DFT results

Ta5W3N8 (C2/m) was studied in DFT-r2SCAN, where its average nearest-neighbor distance around W (CN = 6) equals 2.209 Å and its average nearest-neighbor distance around Ta (CN = 6) equals 2.214 Å.